LiCu2BP2O8(OH)2 (C2/c); r²SCAN shifted to the HSE06 gap; index of refraction at 3° to the a-axis for a wavelength of 589 nm: 1.64; refractive index along the b axis at 589 nm: 1.70; refractive index approximately perpendicular to (001) at a wavelength of 589 nm: 1.72
RbLiUCl6 (P-31c); r²SCAN+U shifted to the HSE06 gap; n_⊥c (λ = 589 nm): 1.67; refractive index for 589 nm light polarised parallel to the c-axis: 1.65
Y3FeAlS7 (P63); r²SCAN shifted to the HSE06 gap; n_⊥c (λ = 589 nm): 2.46; refractive index for 589 nm light polarised parallel to the c-axis: 2.51
C8H16BaN4O9S2 (P-1); r²SCAN+rVV10 shifted to the HSE06 gap; index of refraction at 589 nm along a principal axis tilted 50° from b: 1.57; index of refraction at 35° to the a-axis for a wavelength of 589 nm: 1.95; n(589 nm) at 17° from c: 1.98
Na2AgPtO4 (P2/m); r²SCAN shifted to the HSE06 gap; index of refraction at 589 nm along a principal axis tilted 18° from b: 2.05; n(589 nm) at 28° from c: 2.23; index of refraction at 8° to the a-axis for a wavelength of 589 nm: 1.80
W2MoTe2Se4 (P3m1); r²SCAN shifted to the HSE06 gap with spin–orbit coupling; n_⊥c (λ = 589 nm): 4.52; refractive index for 589 nm light polarised parallel to the c-axis: 3.46
Rb2ReI4Br2 (C2/m); r²SCAN+rVV10 shifted to the HSE06 gap; n(589 nm) at 37° from c: 2.24; index of refraction at 589 nm along a principal axis tilted 3° from b: 2.44; index of refraction at 11° to the a-axis for a wavelength of 589 nm: 2.46
CaZn(SO4)2 (C2/m); r²SCAN shifted to the HSE06 gap; refractive index along the b axis at 589 nm: 1.64; refractive index along the a axis at 589 nm: 1.64; refractive index at 589 nm normal to the ab plane: 1.66
CuAt (I4/m); r²SCAN+rVV10 shifted to the HSE06 gap; n_⊥c (λ = 589 nm): 2.83; refractive index for 589 nm light polarised parallel to the c-axis: 2.65
KAl2Br8 (P-1); r²SCAN+rVV10 shifted to the HSE06 gap; index of refraction at 30° to the a-axis for a wavelength of 589 nm: 1.70; n(589 nm) at 16° from c: 1.77; index of refraction at 589 nm along a principal axis tilted 54° from b: 1.95
C6H20CuNiO16 (P-1); r²SCAN+U+rVV10 shifted to the HSE06 gap; n(589 nm) at 43° from c: 1.46; index of refraction at 42° to the a-axis for a wavelength of 589 nm: 1.58; index of refraction at 589 nm along a principal axis tilted 41° from b: 1.63
lanthanum yttrium oxide (P21/m); r²SCAN shifted to the HSE06 gap; index of refraction at 24° to the a-axis for a wavelength of 589 nm: 1.86; n(589 nm) at 35° from c: 1.89; refractive index along the b axis at 589 nm: 1.90
Ca3UP4 (P2/c); r²SCAN shifted to the HSE06 gap with spin–orbit coupling; n(589 nm) at 32° from c: 3.59; refractive index along the b axis at 589 nm: 3.76; index of refraction at 52° to the a-axis for a wavelength of 589 nm: 3.87
KLi2BiCl6 (R-3); r²SCAN+rVV10 shifted to the HSE06 gap; n_⊥c (λ = 589 nm): 1.85; refractive index for 589 nm light polarised parallel to the c-axis: 1.79
FeGeF4 (Pmn21); r²SCAN+U shifted to the HSE06 gap; refractive index along the a axis at 589 nm: 1.67; refractive index along the b axis at 589 nm: 1.68; refractive index for 589 nm light polarised parallel to the c-axis: 1.69
orthorhombic lanthanum ytterbium oxide (Pnma); r²SCAN shifted to the HSE06 gap; refractive index along the a axis at 589 nm: 1.90; refractive index along the b axis at 589 nm: 1.86; refractive index for 589 nm light polarised parallel to the c-axis: 1.91